Computed values

compound & case & theory & minimum adsorbate–surface C–Ir distance [Å] & C–H bond length in the adsorbate [Å] \\
\hline
CH3 adsorbed on Ir(111) precovered with 13.6 F per nm² & 1.03 nm² cell & rev-vdW-DF2 & 2.10 & 1.10 \\